Simulation summary

PBEsol predicts that a neutral vacancy on the Ga sublattice (next to 2 P and 2 Sb) in GaInPSb (Pmm2) (32-atom simulation cell) has a computed energy gap between occupied and unoccupied states of 0.000 eV.
LDA gives MoS₃SeW (P2/m) an electron band mass of 0.58 m_0.
MS1 predicts that Si₂TaV₅ (P4̄m2) has a density of states within about 0.4 eV of the Fermi energy of 1.118 states/eV per atom and a V₃Si–Ta₃Si mixing energy (Pm3̄n endmembers as reference) of 27.29 meV/atom.
vdW-DF-C09 predicts that Mo₂Ta₃W₄(0001) (P3̄m1) (film thickness 16.5 Å) has an E_surf of 3.9 J m⁻².